First-principles data

r2SCAN+rVV10 gives amorphous arsenic-tellurium-selenium (9 at.% As, 40 at.% Te and 51 at.% Se) (remark: a learned potential made the glass; this method failed its lab check; its conductivities tend to be low) a harmonic (Allen-Feldman) thermal conductivity at 600 K of 0.137 W/(m K). r2SCAN meta-GGA predicts that amorphous nickel-calcium-tungsten-phosphorus (67 at.% Ni, 16 at.% Ca, 5 at.% W and 12 at.% P) (remark: a learned potential made the glass) has a ρ (Kubo-Greenwood, 300 K) of 186 uOhm cm. r2SCAN+D3 predicts that amorphous GeS<sub>4</sub> (remark: a learned potential made the glass) has a formation energy E<sub>f</sub> of -0.139 eV atom⁻¹. r2SCAN with HSE06's shift predicts that amorphous germanium-arsenic-tellurium-selenium (27 at.% Ge, 25 at.% As, 29 at.% Te and 19 at.% Se) (remark: a learned potential made the glass; this method failed a lab check: Tauc gap, between like materials) has a calculated band gap energy by the Tauc method of 0.736 eV. r2SCAN+rVV10 gives amorphous Si<sub>22.2</sub>P<sub>5.1</sub>Ca<sub>3.4</sub>Y<sub>3.4</sub>O<sub>65.8</sub> (remark: a learned potential made the glass; this method failed its lab check; its conductivities tend to be low) an Allen–Feldman (AF) thermal conductivity at room temperature of 0.750 W/(m K) and a thermal diffusivity coefficient at room temperature of 0.418 mm²/s. r2SCAN+rVV10 predicts that amorphous Ti<sub>19</sub>Te<sub>14.3</sub>O<sub>66.7</sub> (remark: a learned potential made the glass) has an optical dielectric constant of 5.08 and a static dielectric constant κ of 26.4. r2SCAN meta-GGA predicts that amorphous iron-cobalt-boron (58 at.% Fe, 18 at.% Co and 24 at.% B) (remark: a learned potential made the glass; this method failed its lab check) has a phononic thermal conductivity k<sub>ph</sub> at room temperature of 0.89 W/(m K). r2SCAN+rVV10 gives amorphous La<sub>19.4</sub>Zr<sub>14.6</sub>Te<sub>2.6</sub>O<sub>63.4</sub> (remark: a learned potential made the glass; this method failed its lab check; its conductivities tend to be low) a harmonic (Allen-Feldman) thermal conductivity at 100 K of 0.399 W/(m K), a harmonic (Allen-Feldman) thermal conductivity at 150 K of 0.538 W/(m K), a harmonic (Allen-Feldman) thermal conductivity at 200 K of 0.634 W/(m K), a harmonic (Allen-Feldman) thermal conductivity at 250 K of 0.699 W/(m K), a harmonic (Allen-Feldman) thermal conductivity at 400 K of 0.796 W/(m K) and a harmonic (Allen-Feldman) thermal conductivity at 500 K of 0.824 W/(m K). r2SCAN+rVV10 predicts that a-Ti-Si-La-O (cation ratio Ti:Si:La = 63:24:13) (remark: a learned potential made the glass) has a κ<sub>min</sub> (Cahill-Pohl, 300 K) of 1.0 W/(m K), a high-temperature amorphous limit of thermal conductivity (Cahill–Pohl) of 1.2 W/(m K), a longitudinal sound speed c<sub>L</sub> of 5.55 km s⁻¹ and a S-wave velocity of 3.02 km s⁻¹. r2SCAN+rVV10 gives amorphous gallium-germanium-arsenic-selenium (23 at.% Ga, 21 at.% Ge, 23 at.% As and 33 at.% Se) (remark: a learned potential made the glass; its conductivities tend to be high) a κ<sub>min</sub> (Cahill-Pohl, 300 K) of 0.45 W/(m K), a high-temperature amorphous limit of thermal conductivity (Cahill–Pohl) of 0.46 W/(m K), a longitudinal sound speed c<sub>L</sub> of 3.32 km s⁻¹ and a S-wave velocity of 1.89 km s⁻¹. r2SCAN with HSE06's shift gives amorphous BCN:H (38 at.% B, 31 at.% C, 20 at.% N and 11 at.% H, 3.148 g/cc) (remark: a learned potential made the glass; this method failed a lab check: refractive index) a refractive index n at λ = 633 nm of 2.837. r2SCAN+rVV10 gives amorphous Al<sub>22.3</sub>Ca<sub>10.5</sub>Si<sub>7.7</sub>O<sub>59.4</sub> (remark: a learned potential made the glass) a κ<sub>min</sub> (Cahill-Pohl, 300 K) of 1.2 W/(m K), a high-temperature amorphous limit of thermal conductivity (Cahill–Pohl) of 1.4 W/(m K), a longitudinal sound speed c<sub>L</sub> of 6.45 km s⁻¹ and a S-wave velocity of 3.62 km s⁻¹. r2SCAN+rVV10 predicts that amorphous Si<sub>40.9</sub>O<sub>13.6</sub>N<sub>45.5</sub> (remark: a learned potential made the glass) has a κ<sub>min</sub> (Cahill-Pohl, 300 K) of 1.5 W/(m K), a high-temperature amorphous limit of thermal conductivity (Cahill–Pohl) of 2.2 W/(m K), a longitudinal sound speed c<sub>L</sub> of 9.39 km s⁻¹ and a S-wave velocity of 5.42 km s⁻¹. r2SCAN+rVV10 gives amorphous Zn<sub>24</sub>Sn<sub>17.4</sub>O<sub>58.7</sub> (remark: a learned potential made the glass; this method failed its lab check; its conductivities tend to be low) an Allen–Feldman (AF) thermal conductivity at room temperature of 0.817 W/(m K) and a thermal diffusivity coefficient at room temperature of 0.308 mm²/s. HSE06 hybrid DFT gives S<sub>O</sub> in amorphous WO<sub>3</sub> (remark: this method failed its lab check; a learned potential made the glass) a std. dev. of the +2/+1 charge transition level (above VBM, over sites) of 0.34 eV, a std. dev. of the +1/0 charge transition level (above VBM, over sites) of 0.47 eV and a std. dev. of the +2/0 charge transition level (above VBM, over sites) of 0.37 eV. r2SCAN meta-GGA predicts that Mg on Zr's site in amorphous ZrO2 (mean over sites) (remark: the same calculation in HSE06 failed its lab check; a learned potential made the glass) has a trap level E<sub>t</sub> − E<sub>v</sub> (0/-1) of 0.94 eV, a trap level E<sub>t</sub> − E<sub>v</sub> (-1/-2) of 0.43 eV and a trap level E<sub>t</sub> − E<sub>v</sub> (0/-2) of 0.69 eV.